Relaxed structures from a DFT study of an O vacancy near the interface of orthorhombic HfO2(100) on amorphous SiO2

They can include metastable forms and reference structures, such as a clean host or a free molecule. Learned potentials proposed many of the starting structures, and made any amorphous part.

A periodic cell (Hf100O347Si74), relaxed in HSE06:
521
Lattice="11.312 11.2991 0 -11.2096 11.2991 0 0 0 25.829" pbc="T T T"
O -1.615 7.968 0.009
O -0.095 10.219 0.036
O -1.565 19.267 0.017
O -0.043 21.516 0.042
O 2.875 6.008 0.162
O -6.321 7.639 0.22
O 4.941 7.639 0.22
O -4.496 12.374 0.153
O 6.765 12.373 0.15
O 2.925 17.307 0.16
O 0.341 6.761 0.322
O -4.022 8.843 0.262
O 7.24 8.841 0.269
O -1.937 13.207 0.297
O 9.324 13.205 0.295
O 0.393 18.061 0.327
O -8.814 10.916 0.387
O 2.446 10.916 0.386
O -6.341 15.443 0.432
O 4.92 15.445 0.426
Hf -8.811 13.132 0.946
Hf 2.45 13.132 0.946
Hf -2.185 4.113 0.952
Hf 1.09 4.956 0.957
Hf -2.134 15.412 0.958
Hf 1.142 16.256 0.961
Hf -7.715 9.29 1.087
Hf 3.548 9.291 1.086
Hf -0.008 8.57 1.187
Hf 0.04 19.867 1.196
Hf 4.621 5.874 1.29
Hf -4.455 10.68 1.259
Hf 6.807 10.682 1.261
Hf 4.668 17.172 1.29
Hf -3.067 7.376 1.399
Hf -0.787 11.906 1.433
Hf 10.473 11.904 1.434
Hf -5.33 14.089 1.361
Hf 5.931 14.09 1.356
Hf -3.016 18.673 1.409
O -2.504 10.705 1.75
O -0.395 3.698 1.847
O 8.757 10.705 1.754
O -6.988 12.899 1.786
O 4.272 12.902 1.788
O -4.708 6.186 1.88
O 1.855 8.426 1.894
O -0.344 14.996 1.851
O -4.655 17.481 1.888
O 1.903 19.724 1.897
O 0.942 1.089 2.449
O 2.014 3.389 2.432
O -5.949 10.051 2.398
O 5.316 10.052 2.402
O 0.994 12.387 2.445
O -3.538 14.617 2.427
O 7.721 14.62 2.42
O 2.065 14.687 2.433
O -1.374 7.9 2.549
O -2.407 5.588 2.572
O -7.111 7.873 2.642
O 4.154 7.875 2.642
O -2.355 16.884 2.582
O -1.323 19.197 2.56
O 3.216 5.56 2.658
O -0.265 10.186 2.666
O -4.746 12.31 2.724
O 6.514 12.313 2.721
O 3.259 16.86 2.656
O -0.217 21.486 2.674
O 0.723 6.115 2.941
O 0.77 17.411 2.949
O -3.783 8.639 2.98
O 7.48 8.637 2.988
O -8.244 10.678 3.021
O 3.022 10.68 3.02
O -5.913 15.288 3.041
O 5.344 15.295 3.033
O -1.493 1.62 3.11
O -1.442 12.916 3.116
Hf 0.261 2.834 3.607
Hf -4.229 5.092 3.641
Hf 2.418 7.29 3.606
Hf -6.619 11.806 3.597
Hf 4.646 11.811 3.6
Hf 0.313 14.134 3.608
Hf 2.465 18.59 3.61
Hf -2.023 9.652 3.7
Hf 9.239 9.653 3.711
Hf -4.173 16.387 3.654
Hf 3.422 4.051 4.012
Hf -0.995 6.272 4.009
Hf -5.628 8.553 3.957
Hf 5.634 8.554 3.962
Hf -10.001 10.831 3.976
Hf 1.266 10.828 3.968
Hf -3.292 13.103 4.017
Hf 7.972 13.104 4.016
Hf 3.472 15.351 4.012
Hf -0.946 17.563 4.024
O -0.958 4.219 4.518
O -5.455 6.499 4.479
O 5.81 6.498 4.484
O 1.26 8.744 4.498
O -3.184 11.054 4.527
O 8.07 11.054 4.528
O -7.723 13.26 4.461
O 3.537 13.26 4.466
O -0.907 15.507 4.531
O 1.303 20.047 4.504
O 0.511 1.28 5.015
O -1.73 8.067 5.04
O -6.212 10.314 5.012
O 5.045 10.316 5.015
O 0.568 12.575 5.006
O -1.678 19.367 5.048
O 2.742 5.8 5.11
O -3.931 14.846 5.062
O 7.326 14.853 5.05
O 2.796 17.099 5.11
O 1.672 3.532 5.21
O -2.825 5.802 5.198
O -7.333 8.049 5.239
O 3.931 8.048 5.239
O -0.58 10.319 5.23
O 1.722 14.832 5.212
O -2.768 17.092 5.213
O -0.535 21.632 5.248
O -5.052 12.589 5.305
O 6.209 12.591 5.305
O 0.174 6.505 5.717
O -4.337 8.792 5.671
O 6.924 8.791 5.679
O -8.803 11.045 5.712
O 2.445 11.043 5.72
O -6.554 15.546 5.718
O 4.709 15.549 5.716
O 0.231 17.808 5.723
O -2.084 13.307 5.774
O 9.18 13.32 5.752
Hf 0.079 8.584 6.247
Hf -2.194 4.069 6.278
Hf 4.553 6.319 6.265
Hf -4.439 10.848 6.264
Hf 6.823 10.848 6.267
Hf -8.917 13.088 6.262
Hf 2.336 13.092 6.269
Hf -2.13 15.343 6.311
Hf 4.607 17.62 6.263
Hf 0.124 19.892 6.255
Hf 1.358 5.109 6.648
Hf -3.175 7.399 6.581
Hf -7.626 9.638 6.6
Hf 3.632 9.637 6.598
Hf -0.889 11.903 6.563
Hf 10.37 11.924 6.598
Hf -3.126 18.689 6.582
Hf -5.379 14.162 6.653
Hf 5.882 14.164 6.651
Hf 1.419 16.412 6.651
O -4.863 6.21 7.106
O 1.916 8.51 7.121
O -2.618 10.794 7.149
O -4.814 17.5 7.109
O 1.963 19.823 7.129
O -0.365 3.959 7.161
O 8.637 10.789 7.163
O -7.099 13.036 7.178
O 4.161 13.032 7.176
O -0.298 15.262 7.17
O 0.826 1.132 7.578
O -1.399 7.931 7.621
O -5.871 10.204 7.633
O 5.385 10.204 7.637
O 0.824 12.468 7.578
O -1.35 19.226 7.627
O 3.143 5.639 7.678
O -3.6 14.708 7.721
O 7.657 14.725 7.7
O 3.198 16.943 7.68
O -2.517 5.665 7.812
O -6.997 7.946 7.837
O 4.262 7.944 7.838
O -0.251 10.163 7.778
O -2.468 16.957 7.824
O -0.216 21.47 7.799
O 1.982 3.376 7.909
O -4.711 12.451 7.944
O 6.546 12.453 7.944
O 2.045 14.67 7.903
O 0.766 6.24 8.333
O -3.757 8.545 8.315
O 7.498 8.529 8.323
O 0.821 17.542 8.337
O -1.523 1.739 8.413
O -8.193 10.78 8.36
O 3.053 10.793 8.351
O -5.971 15.239 8.413
O 5.288 15.239 8.414
Hf -2.058 9.718 8.846
Hf 0.18 2.87 8.923
Hf -4.342 5.195 8.887
Hf 2.496 7.399 8.856
Hf 9.189 9.698 8.857
Hf -6.487 11.938 8.931
Hf 4.768 11.938 8.929
Hf 0.218 14.176 8.919
Hf -4.293 16.498 8.895
Hf 2.551 18.702 8.859
Hf -10.041 10.781 9.131
Hf 1.208 10.788 9.129
Hf -1.093 6.399 9.161
Hf -1.038 17.696 9.166
Hf 3.413 4.021 9.33
Hf -5.574 8.673 9.269
Hf 5.679 8.671 9.273
Hf -3.304 13.23 9.321
Hf 7.949 13.215 9.327
Hf 3.461 15.319 9.332
O 1.213 8.736 9.637
O 1.26 20.031 9.644
O -5.579 6.58 9.671
O 5.675 6.578 9.674
O -0.984 4.331 9.81
O -0.939 15.635 9.808
O -3.004 11.239 9.924
O 8.24 11.216 9.941
O -7.689 13.251 9.969
O 3.565 13.25 9.968
O 0.632 1.218 10.084
O 0.662 12.524 10.084
O 2.721 5.814 10.235
O -1.698 8.142 10.204
O -6.111 10.436 10.222
O 5.136 10.434 10.226
O 2.775 17.116 10.237
O -1.647 19.437 10.214
O -0.587 10.333 10.323
O -0.543 21.64 10.332
O -2.88 5.952 10.368
O -3.939 15.004 10.389
O 7.326 15.001 10.384
O -2.832 17.255 10.376
O -7.387 8.171 10.508
O 3.87 8.169 10.508
O 1.599 3.529 10.597
O -5.045 12.755 10.593
O 6.209 12.752 10.59
O 1.658 14.831 10.613
O -4.279 8.932 10.936
O 6.97 8.924 10.942
O 0.001 6.543 10.994
O -6.576 15.593 11.032
O 4.69 15.594 11.032
O 0.053 17.84 10.998
O -2.154 2.201 11.129
O -9.002 10.815 11.095
O 2.248 10.821 11.089
O -2.094 13.511 11.1
Hf 4.441 6.384 11.417
Hf 0.124 8.634 11.41
Hf 4.497 17.684 11.414
Hf 0.175 19.934 11.415
Hf -2.253 4.261 11.467
Hf -9.045 12.849 11.485
Hf 2.211 12.855 11.485
Hf -2.202 15.568 11.468
Hf -4.551 10.934 11.639
Hf 6.705 10.929 11.638
Hf -1.254 11.721 11.622
Hf 9.995 11.708 11.65
Hf 1.229 5.253 11.827
Hf -3.055 7.539 11.809
Hf 1.286 16.556 11.834
Hf -3.008 18.838 11.819
O -4.896 6.346 12.132
Hf -5.319 14.344 12.08
Hf 5.941 14.342 12.079
O -4.85 17.639 12.136
O 1.817 8.215 12.27
Hf -7.921 9.47 12.28
Hf 3.336 9.477 12.272
O 1.867 19.511 12.274
O -0.447 3.979 12.489
O -2.818 11.072 12.542
O -0.397 15.283 12.492
O 0.283 1.479 12.584
O 8.433 11.049 12.56
O 0.331 12.785 12.584
O 3.005 5.791 12.803
O 3.064 17.092 12.807
O -1.394 8.164 12.854
O -0.305 10.293 12.889
O -7.746 12.303 12.929
O 3.511 12.301 12.924
O -1.342 19.46 12.86
O -0.251 21.588 12.904
O -2.499 5.79 12.951
O -6.093 10.361 13.041
O 5.163 10.358 13.041
O -2.45 17.091 12.958
O -6.653 7.722 13.134
O 4.603 7.717 13.137
O -5.13 12.566 13.096
O 6.127 12.561 13.092
O 1.893 3.273 13.234
O 1.941 14.574 13.243
O -3.752 15.092 13.192
O 7.504 15.095 13.191
Si 0.282 2.866 13.387
Si 0.33 14.17 13.391
Si -5.172 7.211 13.542
Si 6.083 7.204 13.547
O 7.271 8.244 13.524
O -3.985 8.251 13.514
O -6.677 14.711 13.556
O 4.582 14.705 13.555
O 0.801 5.835 13.747
Si -6.429 11.814 13.745
Si 4.827 11.811 13.742
O 0.86 17.133 13.755
Si -0.948 9.267 13.982
Si -0.895 20.557 13.992
Si -3.46 5.143 14.109
O 2.723 9.846 14.146
Si -3.41 16.439 14.114
O -8.536 9.844 14.153
Si 2.277 6.109 14.29
Si 2.337 17.407 14.296
Si 3.159 3.5 14.354
Si 3.212 14.798 14.358
O -4.794 5.994 14.585
O -4.747 17.284 14.589
O -0.266 2.675 14.844
O 0.322 8.715 14.796
O -0.222 13.975 14.846
O 0.376 20.005 14.804
O 2.886 4.874 15.147
Si 1.894 8.91 15.145
O -2.074 9.6 15.095
O 9.188 9.595 15.102
O 2.545 7.423 15.161
O 2.946 16.173 15.151
O 2.604 18.722 15.167
Si 1.948 20.207 15.153
O -2.578 4.98 15.447
O -6.455 11.975 15.371
O 4.803 11.972 15.369
O -8.366 13.638 15.441
O 2.895 13.636 15.444
O -2.527 16.278 15.452
O -10.83 11.595 15.96
O 0.428 11.596 15.957
Si -0.238 1.763 16.174
Si -0.191 13.061 16.175
Si -7.124 13.123 16.332
Si 4.138 13.12 16.333
O -1.776 7.349 16.41
O -1.722 18.647 16.417
O 5.076 14.45 16.497
O -6.187 14.454 16.498
Si -2.067 8.938 16.589
O -1.741 12.86 16.58
O 9.523 12.862 16.576
Si -2.015 20.235 16.596
Si -1.879 5.767 16.689
O 1.818 9.515 16.666
Si -1.827 17.064 16.694
O 1.87 20.814 16.672
O -0.485 5.015 17.03
O -0.433 16.312 17.034
Si 0.584 10.454 17.12
Si 0.636 21.753 17.124
O 0.544 2.63 17.288
O 0.593 13.927 17.29
O -3.752 14.381 17.266
O 7.511 14.38 17.265
O -3.489 9.146 17.392
O 7.772 9.145 17.397
O -0.824 9.655 17.363
O -0.772 20.955 17.368
Si -5.207 14.891 17.705
Si 6.055 14.888 17.704
O -7.544 12.689 17.842
O 3.719 12.686 17.843
Si -2.562 13.472 17.822
Si 8.702 13.472 17.819
Si -0.222 3.808 18.091
O -2.665 5.568 18.069
Si -0.172 15.105 18.094
O -5.149 16.463 18.11
O 6.112 16.461 18.107
O -2.614 16.866 18.073
O -10.345 11.278 18.48
O 0.916 11.276 18.477
O -1.576 3.099 18.663
O -3.205 12.265 18.665
O 8.062 12.263 18.66
O -1.528 14.397 18.666
Si -4.204 8.907 18.856
Si 7.058 8.907 18.861
Si -3.958 5.806 18.966
O -5.679 14.065 19.007
O 5.584 14.063 19.006
Si -3.906 17.105 18.97
O -5.817 9.052 19.149
O 5.445 9.051 19.152
O 0.657 4.311 19.32
O -3.976 7.375 19.258
O 7.287 7.374 19.264
Si -6.975 13.155 19.305
Si 4.288 13.154 19.306
O 0.706 15.606 19.324
O 1.259 6.88 19.664
O 1.308 18.177 19.665
O -3.486 9.934 19.877
O 7.775 9.935 19.88
Si 0.33 10.921 19.939
Si -2.794 11.384 19.947
Si 8.467 11.386 19.947
Si 0.381 22.219 19.941
O -1.217 11.252 20.008
O 10.044 11.252 20.014
O 0.532 9.343 20.061
O -6.506 11.853 20.11
O 4.758 11.852 20.111
O 0.582 20.64 20.059
Si 1.153 5.418 20.349
O -3.823 5.062 20.386
O -8.194 8.702 20.377
O 3.069 8.703 20.379
O -7.934 13.962 20.35
O 3.328 13.962 20.35
O -3.772 16.359 20.388
Si 1.201 16.715 20.353
Si 1.535 8.21 20.547
Si 1.585 19.508 20.547
Si -6.589 8.778 20.571
Si 4.673 8.778 20.575
O 2.625 5.093 20.892
O 2.672 16.389 20.896
O -10.226 11.739 21.121
O 1.033 11.744 21.118
O -6.143 15.643 21.196
O 5.117 15.645 21.194
O -6.081 7.434 21.321
O 5.182 7.434 21.325
O -3.225 12.183 21.257
O 8.032 12.189 21.252
Si 3.553 3.897 21.4
Si 3.604 15.195 21.4
O 0.183 5.5 21.647
O 0.23 16.8 21.65
O -6.218 9.914 21.668
O 5.043 9.915 21.671
Si -6.531 11.484 21.689
Si 4.73 11.485 21.689
Si -4.641 15.915 21.67
Si 6.619 15.917 21.668
O 1.065 7.918 22.072
O 1.114 19.217 22.072
O -3.989 14.562 22.237
O 7.27 14.565 22.237
O -7.953 11.75 22.344
O 3.306 11.751 22.341
Si -3.976 12.968 22.409
Si 7.284 12.971 22.408
Si -9.525 11.958 22.542
Si 1.735 11.961 22.539
O -5.467 12.365 22.522
O 5.793 12.367 22.523
O -4.774 5.772 22.804
Si 0.452 6.603 22.81
O -4.721 17.068 22.806
Si 0.499 17.903 22.812
Si -5.806 7.021 22.865
Si 5.457 7.02 22.868
O 3.346 3.661 22.994
O 3.401 14.959 22.995
O 1.374 2.128 23.142
O 1.425 13.43 23.141
O 4.083 6.688 23.632
O 1.241 10.878 23.649
O 4.131 17.989 23.629
O -0.907 6.747 23.664
O -5.098 8.218 23.722
O 6.168 8.216 23.725
O -10.02 10.875 23.652
O -0.857 18.048 23.669
O 1.614 6.208 23.842
O -3.13 12.711 23.768
O 8.132 12.711 23.765
O 1.663 17.508 23.843
Si 2.499 2.842 24.11
Si 2.55 14.142 24.111
Si 2.822 6.948 24.645
Si 2.871 18.248 24.644
O -7.905 13.036 24.943
O 3.355 13.035 24.943
O 2.655 8.472 25.151
Si -5.395 8.674 25.224
Si 5.87 8.673 25.227
Si -10.114 11.06 25.236
Si 1.147 11.062 25.233
O 2.705 19.772 25.151
Si -1.114 6.424 25.253
Si -3.306 13.221 25.262
Si 7.955 13.219 25.259
Si -1.063 17.724 25.258
O 1.869 3.568 25.477
O -0.625 4.78 25.511
O 1.921 14.868 25.478
O -0.574 16.08 25.516
O -6.063 10.095 25.618
O 5.2 10.095 25.619
O -3.797 14.716 25.626
O 7.464 14.715 25.62
O 0.584 1.224 25.757
O -2.659 5.882 25.803
O 0.635 12.525 25.755
O -2.608 17.181 25.81
